DFT results

We ran GW (G₀W₀@r²SCAN) on Ga₃In₃P₂As₄ (C222) and found that its calculated electronic band gap is 1.05 eV.

When the (101) surface of Y2ScCu3 (P4/mmm) (15.9 Å film) is calculated with SOGGA, the calculated electronic band gap is 0.00 eV.

We ran DFT (r2SCAN) on an InZrSb₂(010) slab (Amm2) (7.9 Å slab) and found that its calculated electronic band gap is 0.00 eV.

When HfWTe₃S (Cm) is calculated with hybrid DFT (HSE06), the calculated electronic band gap is 0.00 eV.

When an Au₃Pd₃Sc(0001) slab (R3̄) (9.3 Å slab) is calculated with DFT (r2SCAN), the calculated electronic band gap is 0.00 eV.

When Ba₂SiO₂S₂ (P2₁/m) is calculated with hybrid DFT (HSE06), the calculated electronic band gap is 4.45 eV.

We ran DFT-PBEsol on SnY₄SbSe₂ (P2/m) and found that its calculated electronic band gap is 0.00 eV.

We ran hybrid DFT (HSE06) on an Ag₂MgGeTe₄(100) slab (I4̄2m) (15.8 Å slab) and found that its calculated electronic band gap is 0.79 eV.